Calculated properties

## bare Ir(111) slab, surface Ir atom (bonded to 9 Ir, and to C and Co of the adsorbate; 0.2 Å above the adsorbate-free surface's top heavy atom) beside reacted Co(CO)3(NO) (split into C2CoNO3 (on Ir) and CO (on Ir)), adsorbate coverage of 0.98 per nm²
r²SCAN ΔSCF on r²SCAN+rVV10 geometries results
remark: its lab check passed, but had no case like this; other products may be lower
Ir 4f7/2 binding energy (referenced to the Fermi level, calibrated to one measured line): 60.71 eV
Ir 4f7/2 binding energy shift relative to the substrate peak: -0.10 eV
initial-state term of ΔE$_{B}$(Ir 4f7/2) relative to the substrate line: -0.28 eV
Ir 4f7/2 final-state shift vs. the substrate line: 0.18 eV